We ran DFT (LDA) on CaSi2 (space group P4332) (remark: doubtful: it includes the strain energy of another functional's geometry) and found that its formation energy from the elements is -0.38 eV atom⁻¹. In the lab, CaSi2 (R-3m) shows a formation enthalpy of -151 kJ/mol.
We ran DFT-HSE06 on Zn2PtO4 (space group Cmmm) and found that its formation energy from the elements is -1.04 eV atom⁻¹.
When BaPtGa (space group P4/nmm) is calculated with DFT-HSE06 (remark: doubtful: it includes the strain energy of another functional's geometry), the formation energy from the elements is -0.76 eV atom⁻¹.
When Nb2AlC (space group R-3m) is calculated with RPA@r²SCAN, the formation energy from the elements is -0.49 eV atom⁻¹.
When Mo2Nb2CN3 (space group Pmm2) is calculated with DFT-PBEsol, the formation energy from the elements is -0.89 eV atom⁻¹.
When AuNCO (space group Cmcm) is calculated with r²SCAN+D4, the formation energy from the elements is 0.38 eV atom⁻¹.
We ran DFT-HSE06 on BaMoN2 (space group P4/nmm) and found that its formation energy from the elements is -0.44 eV atom⁻¹.
We ran DFT-PBEsol on GeSi4C5 (space group R3m) and found that its formation energy from the elements is -0.13 eV atom⁻¹.